Calculated properties

AuNiBi [F-43m], Ag-on-Ni substitution (AgNi), on 1 of 8 sublattice sites; BLYP (remark: doubtful: it includes the strain energy of another functional's geometry); ΔE_sub -0.03 eV
Nb2Pt [I4/mcm]; HISS; calculated band gap 0.00 eV [expt.: Nb2Pt (P42/mnm): band gap = 0 eV (a metal, no gap)]
ordered CaAl3.5Ga0.5 [C222]; DFT-LDA (remark: doubtful: it includes the strain energy of another functional's geometry); ΔHf -0.23 eV per atom
NiGeO3(11-20) [R-3], t_film = 9.9 Å; r2SCAN+rVV10; magnetic moment 0.40 μB per atom
Sc2Ge [P4/nmm], (001) surface, 14.8 Å film; HSE03; vacuum work function 3.12 eV
TiRhPdGa [I-4m2], neutral Ga monovacancy (VGa), 32-atom host supercell; MS-B86bl (remark: doubtful: the average over energy may be far from the value at the Fermi level itself, and can even change the other way); D(E) averaged from about 0.4 eV below to about 0.4 eV above EF 0.409 states/eV per atom
Ti5Ir6Zn [C2/m], neutral Zn on the Ir site (ZnIr) (next to 4 Ir, 6 Ti and 2 Zn), 24-atom host supercell; HSE03; D(E) averaged from about 0.4 eV below to about 0.4 eV above EF 0.498 states/eV per atom
MgCd2SnO4 [Amm2], neutral Mg interstitial (Mg_i), 32-atom supercell, elemental reference states; PBEsol+D3(BJ) (remark: doubtful: it includes the strain energy of another functional's geometry); ΔEf -0.90 eV
Sr2Ag3ZnAl4 [C222], Li substituting for Ag (4-fold site), 1 in 9; HSE06 hybrid DFT; ΔE_sub 0.32 eV
Bi2S3O12 [C2/c], Br-on-O substitution (BrO) (site 1 of 6), on 1 of 24 sublattice sites; HSE06 hybrid DFT; calculated electronic gap between occupied and empty levels 1.985 eV; M_tot per cell 1 Bohr magnetons; largest atomic spin magnetic moment 0.330 Bohr magnetons
α-germanium(II) telluride [R3m], Fe-on-Ge substitution (FeGe), 12.5% Fe substitution; DFT (PBEsol); M_tot per cell 3.937 Bohr magnetons; largest atomic spin magnetic moment 3.086 Bohr magnetons
Sc6Ag5Bi [Immm], neutral Sc monovacancy (VSc) (next to 7 Ag, 1 Bi and 6 Sc), 24-atom host supercell; HISS; D(E) averaged from about 0.4 eV below to about 0.4 eV above EF 0.540 states/eV per atom
Rb2Mg3GeP4 [C222], C-on-P substitution (CP), on 1 of 16 sublattice sites; DD-RSH-CAM; calculated largest gap near EF 1.826 eV; calculated electronic gap between occupied and empty levels 1.826 eV; M_tot per cell 1 Bohr magnetons; largest atomic spin magnetic moment 0.353 Bohr magnetons
MgYNi2Si2(11-20) [P-3m1], t_film = 6.0 Å; DFT (PBEsol); surface energy σ 1.67 J/m²
PdAgTl2Cl6 [Fm-3m], neutral Ag monovacancy (VAg), 40-atom supercell, elemental reference states; DFT (PBEsol); ΔEf 0.21 eV
Y2CBr2 [R-3m], 2D form, 1-layer-thick film; HSEsol+SOC; average electron effective mass 0.36 mₑ